Calculated properties

| crystal | space group | case | functional | remark | result |
|---|---|---|---|---|---|
| V3Cr5 | No. 123 | (110) slab, 6.1 Å film | HISS | doubtful: it includes the strain energy of another functional's geometry | surface energy 3.73 J/m2 |
| RbSbO2 | No. 15 | neutral vacancy on the Sb sublattice (V_Sb), 32-atom cell | LDA | - | calculated E_LUMO − E_HOMO 0.468 eV |
| La3Al2Sn2 | Immm | - | PET-OMAD-S (machine-learned potential) | - | heat of formation -0.61 eV atom⁻¹ |
| BaSrSi | No. 62 | - | HSE06 | - | calculated band gap 0.35 eV |
| MgAl2Se4 | I-42m | - | PBEsol | doubtful | hole conductivity effective mass (directional harmonic mean) 0.872 m_0 |
| Ti4CP2N | No. 164 | Sb substituting for P (Sb_P), 1 in 8 | r2SCAN | - | near-Fermi-level density of states (DOS, window half-width ≈ 0.4 eV) 0.418 states/eV per atom |
| CdHgS2 | - | (100) thin film, about 10 Å thick ({110} on the underlying cubic axes) | r2SCAN | - | E_vac − E_VBM 5.90 eV |
| HoTlS2 | R-3m | - | PBEsol | not the ground state | magnetic moment 0.98 μ_B/atom |
| Hf2ZrAuN | No. 123 | - | MS-PBEl | - | near-Fermi-level density of states (DOS, window half-width ≈ 0.4 eV) 0.565 states/eV per atom; ΔE_mix vs. Pm-3m Hf3AuN and Pm-3m Zr3AuN 0.414 meV/atom |
| CoPdNi3 | No. 8 | - | EAM (force field) | without LO-TO splitting | highest optical phonon frequency at Γ 277 cm-1 |
| sodium diselenide | No. 194 | (11-20) slab, 9.3 Å film | PBEsol | - | E_vac − E_VBM 4.00 eV |
| SnSbTe3 | No. 11 | 2D sheet, 2 layers | rVV10 | - | near-Fermi-level density of states (DOS, window half-width ≈ 0.2 eV) 0.570 states/eV per atom |
| Pb5S2Se3 | Immm | (010) surface, 12.1 Å film | HSEsol | doubtful: it includes the strain energy of another functional's geometry | surface energy 0.18 J/m2 |
| Ga4C3 | No. 12 | - | r2SCAN | - | mass per unit volume 6.042 g/cc |
| Hf2GaN | R-3m | (11-20) surface, 4.8 Å film | BLYP | - | near-Fermi-level density of states (DOS, window half-width ≈ 0.2 eV) 0.523 states/eV per atom |
| CoAgAl2 | No. 119 | (100) slab, 5.5 Å film | PET-OMat-S (machine-learned potential) | - | surface energy 1.43 J/m2 |